1. ScPt₂Zn intermetallic (I4/mmm), ε = -2.25% along [100], all other strain components zero: GGA-PBEsol (remark: without LO-TO splitting) maximum zone-center phonon frequency (no LO-TO splitting) 283 cm-1
2. Ba₂SrNP (P4/mmm): LDA (remark: without LO-TO splitting) maximum zone-center phonon frequency (no LO-TO splitting) 215 cm-1
3. Pb₃W₂N₆ (lead tungsten nitride) (I4/mmm), in the Ca₃W₂N₆ lattice: SevenNet-l3i5 (machine-learned potential) (remark: without LO-TO splitting) maximum zone-center phonon frequency (no LO-TO splitting) 698 cm-1
4. NaLi₂V₃O₆ (sodium lithium vanadium oxide) (Cm): GGA-PBEsol (remark: without LO-TO splitting) maximum zone-center phonon frequency (no LO-TO splitting) 726 cm-1
5. Hg₃Zn₃Se₄Te₂ (Cm): Stillinger-Weber (force field) (remark: without LO-TO splitting) maximum zone-center phonon frequency (no LO-TO splitting) 301 cm-1
6. Ca₂PtAuP₂ (calcium platinum gold phosphide) (P6̄m2), (001) plane strained biaxially by +3%: GGA-PBEsol (remark: without LO-TO splitting) maximum zone-center phonon frequency (no LO-TO splitting) 309 cm-1
7. Co2NiAl (P4/mmm): r²SCAN (remark: without LO-TO splitting) maximum zone-center phonon frequency (no LO-TO splitting) 354 cm-1
8. BeAg₂TiS₄ (beryllium silver titanium sulfide) (I4̄2m): r²SCAN (remark: without LO-TO splitting) maximum zone-center phonon frequency (no LO-TO splitting) 475 cm-1